First-principles data

Si-CH₃-terminated amorphous SiO₂ (4.1 groups per nm²), HfCl4 adsorbed, 1.45 nm² supercell, gas pressure 10 Pa | transition-state theory on rev-vdW-DF2//r²SCAN+rVV10 (remark: not checked against measurements; one patch of a glass that a learned potential made; the slab may have a lower form) | log10 θ_eq of the intact molecule at 250 °C, neglecting reactions -6.4
bare W(110), MoCl5 adsorbed on a full inhibitor layer of aniline (bound by aniline → C6H6N* + ½ H2; 2.0 per nm²), 1.48 nm² cell, gas at 10 Pa | transition-state theory on rev-vdW-DF2//r²SCAN+rVV10 (remark: not checked against measurements; with estimated vibrations) | log10 θ_eq of the intact molecule at 400 °C, neglecting reactions 0.0
amorphous Si3N4 with 4.3 NH2 and 4.3 NH per nm², MoCl5 adsorbed on a full inhibitor layer of trichloro(propyl)silane (bound by Si(nPr)Cl3 + H* → SiC3H7Cl2* + HCl; 2.6 per nm²), less one molecule per cell,, 1.16 nm² cell, gas at 10 Pa | transition-state theory on rev-vdW-DF2//r²SCAN+rVV10 (remark: not checked against measurements; one patch of a glass that a learned potential made; the slab has a lower form; with estimated vibrations) | log10 θ_eq of the intact molecule at 400 °C, neglecting reactions -11.3